First-principles data

surface reaction AlH(N(CH3)3)(ads) → Al(N(CH3)3)(ads) + H(ads) on Cu(111)
functional: rev-vdW-DF2
remark: this method missed its lab check
energy barrier for the surface reaction from the adsorbed initial state: 0.30 eV

surface reaction SiH4_ads → SiH3_ads + H_ads on Mo(110) with 3.6 × 10¹⁴ cm⁻² of preadsorbed Br, A = 1.12 nm²
functional: r²SCAN+rVV10//rev-vdW-DF2
remark: the same calculation in rev-vdW-DF2 missed its lab check on clean surfaces' barriers; an adsorbed state may be short-lived; it may split as it lands
energy barrier for the surface reaction from the adsorbed initial state: 0.06 eV

cleavage of the bond between Al and the CH3CH(CH3)O ligand in Al(CH3CH(CH3)O)I* yielding AlI* and CH3CH(CH3)O* on Al-terminated γ-TiAl(110)
functional: rev-vdW-DF2
remark: this method missed its lab check
energy barrier for the surface reaction from the adsorbed initial state: 0.64 eV

elementary step CH3CH(CH3)NH2* → CH3CH(CH3)NH* + H* at the Ni/Si-terminated (111) surface of NiSi
functional: optB88-vdW//rev-vdW-DF2
remark: the same calculation in rev-vdW-DF2 missed its lab check
energy barrier for the surface reaction from the adsorbed initial state: 0.76 eV
E_TS relative to the gas-phase reactant: -0.83 eV

CH2CC_ads → CHCC_ads + H_ads on silicon-terminated CoSi2(111)
functional: RPBE//rev-vdW-DF2
energy barrier for the surface reaction from the adsorbed initial state: 1.19 eV

the reaction Hacac* → acac* + H* on Ir(211), Hacac: acetylacetone (enol), acac: acetylacetonate
functional: r²SCAN+rVV10//rev-vdW-DF2
remark: the same calculation in rev-vdW-DF2 missed its lab check
energy barrier for the surface reaction from the adsorbed initial state: 0.74 eV
E_TS relative to the gas-phase reactant: -2.03 eV

reaction Ni(CH2CHCH2)(Cp)* → Ni(CH2CHCH2)* + (Cp)* on Ni-terminated δ-Ni2Si(100) (axes b < a < c)
functional: optB88-vdW//rev-vdW-DF2
remark: the same calculation in rev-vdW-DF2 missed its lab check; the saddle has no imaginary mode on a rigid slab
energy barrier for the surface reaction from the adsorbed initial state: 0.28 eV
E_TS relative to the gas-phase reactant: -2.82 eV

reaction HCOOH* → HCO* + OH* on Ru(0001) precovered with 1.9 (Cp) per nm², A = 1.59 nm²
functional: rev-vdW-DF2
remark: this method missed its lab check on clean surfaces' barriers; a reactant or product has no intact minimum
energy barrier for the surface reaction from the adsorbed initial state: 0.03 eV

elementary step AlFI2* → AlI2* + F* at the Al/Ni-terminated (110) surface of NiAl
functional: rev-vdW-DF2
remark: this method missed its lab check; a bond is so stretched that an adsorbate may be little more than its pieces
energy barrier for the surface reaction from the adsorbed initial state: 0.84 eV

SiC(ads) → C(ads) + Si(ads) on Rh(111)
functional: optB88-vdW//rev-vdW-DF2
remark: the same calculation in rev-vdW-DF2 missed its lab check
energy barrier for the surface reaction from the adsorbed initial state: 0.20 eV

reaction Pt(acac)2* → Pt(acac)* + acac* on Si-terminated PtSi(011) (axes b < a < c), acac: acetylacetonate
functional: RPBE//rev-vdW-DF2
remark: DFT didn't follow the whole path
energy barrier for the surface reaction from the adsorbed initial state: 0.82 eV
E_TS relative to the gas-phase reactant: 0.41 eV

dissociation of adsorbed SiO into adsorbed O and adsorbed Si on the Si-terminated NbSi2(10-12) surface
functional: optB88-vdW//rev-vdW-DF2
remark: the same calculation in rev-vdW-DF2 missed its lab check; the surface itself rearranges
energy barrier for the surface reaction from the adsorbed initial state: 0.26 eV
E_TS relative to the gas-phase reactant: -2.39 eV